DFT results

We ran vdW-DF2 on Hf(NMe2)4 adsorbed on TiN(111), with a full layer of O in the places of the next N, and H on one O in three (coverage 0.62 per nm², reacted: HfC8H27N4 (with H3 from the surface, on O)) (remark: not checked against measurements; an idealized termination; other products may be lower) and found that its E_ads for reactive adsorption from the gas phase (negative if exothermic) is -2.47 eV.
We ran HSE06-D3//r2SCAN+rVV10 on HCl on GaN(0001) where each top Ga atom carries either OH (three in four) or H2O (one in four) (coverage 0.95 per nm², reacted: split into Cl (unbound) and H (on O), 1 Cl-H bond opened) (remark: not checked against measurements; the slab has an unscreened polarization field; the surface is metastable, as it has a lower form; other products may be lower) and found that its E_ads for reactive adsorption from the gas phase (negative if exothermic) is -1.02 eV.
We ran rev-vdW-DF2 on EtI adsorbed on bare Mo(110) (coverage 0.89 per nm², reacted: split into C2H5 (on Mo) and I (on Mo), 1 I-C bond opened) (remark: the same calculation in r2SCAN+rVV10 missed its lab check; other products may be lower) and found that its E_ads for reactive adsorption from the gas phase (negative if exothermic) is -3.42 eV.
When HfCp2Me2 adsorbed on Si(100)-(2×1), with one Cl on each dimer atom (coverage 0.85 per nm², reacted: split into HfC11H13Cl (with Cl from the surface, unbound) and CH3 (on Si), 1 Hf-C bond opened) is calculated with r2SCAN+rVV10 (remark: not checked against measurements; other products may be lower), the E_ads for reactive adsorption from the gas phase (negative if exothermic) is -1.95 eV.
We ran r2SCAN+rVV10 on B2H6 adsorbed on bare Co(0001) (coverage 1.19 per nm², reacted: split into B2H5 (on Co) and H (on Co), 2 B-H bonds opened) (remark: this method missed its lab check) and found that its E_ads for reactive adsorption from the gas phase (negative if exothermic) is -2.59 eV.
When B2H6 on fluorinated m-HfO2(001) (7.6 bridging F/nm²) (coverage 0.95 per nm², reacted: 1 of its B on 1 O, 1 of its B on 1 Hf, 1 of its H on 1 Hf, rearranged, and in the adsorbate 1 B-H bond opened) is calculated with ωB97M-V//r2SCAN+rVV10 (remark: not checked against measurements; one of several forms of this termination; the surface is metastable, as it has a lower form; other products may be lower), the E_ads for reactive adsorption from the gas phase (negative if exothermic) is -0.95 eV.
When Cu(111) with adsorbed HI and no other surface species or termination layer (coverage 1.14 per nm², reacted: split into I (on Cu) and H (on Cu), 1 I-H bond opened) is calculated with r2SCAN+rVV10 (remark: this method missed its lab check; other products may be lower), the E_ads for reactive adsorption from the gas phase (negative if exothermic) is -2.35 eV.
When butanal adsorbed on Ru(0001), with a full layer of H in fcc hollows (coverage 0.99 per nm², reacted: C4H9O (with H from the surface, on Ru)) is calculated with rev-vdW-DF2 (remark: not checked against measurements; other products may be lower), the E_ads for reactive adsorption from the gas phase (negative if exothermic) is -0.99 eV.